Simulation summary

[PET-OMAD-S (machine-learned potential)] SnPdAg2 (11-20) [P-6m2], 4.5 Å film: specific surface energy = 0.84 J m⁻²
[r2SCAN meta-GGA] Hg3MgSeTe3 [Pmm2]: ΔHf = -0.48 eV per atom
[rev-vdW-DF2] Sn2GeSe6 [C2/m]: DOS within ~0.2 eV of EF = 0.178 states/eV per atom
[r2SCAN meta-GGA] RuCoSr3O6 [R-3c], Ta_{Ru} center, 1 in 4: a-axis lattice constant = 9.677 Å, c lattice constant = 11.04 Å, average nearest-neighbor distance at the 6-coordinate dopant site = 1.990 Å, relative change in volume per atom = 1.452 %
[r2SCAN+D3(BJ)-ATM] ZnCu2Sr2O2S2 (100) [I4/mmm], 6.0 Å film: electron affinity (EA) = 3.03 eV
[HSE06 hybrid DFT] B-type lutetium sesquioxide (100), 17.9 Å film: mean NN distance = 2.179 Å, slab thickness between the outermost nuclei = 16.99 Å, shortest interatomic distance = 2.124 Å
[DFT (PBEsol)] HgCd2SeTe2 [C2], V_{Se} (q = 0) center, 24-atom cell, from the pure elements: energy of formation = 1.91 eV
[r2SCAN meta-GGA] CaSrGe [P4/nmm], In_{Ca} center, 1 in 8: substitution energy E_sub = 0.56 eV